## LuLaTe6 in Amm2
PBE+D3(BJ) results
electronic density of states near the Fermi level (within about 0.2 eV): 0.245 states/eV per atom

## CoCu5 in P-3m1, no. 164, Pd replacing Cu (Pd_Cu) (site 1 of 3), 20% Pd
LDA results
electronic density of states near the Fermi level (within about 0.4 eV): 0.643 states/eV per atom
near-E_F spin polarization: -43.84 %
M_tot per cell: 1.707 Bohr magnetons
largest on-site spin moment: 1.559 Bohr magnetons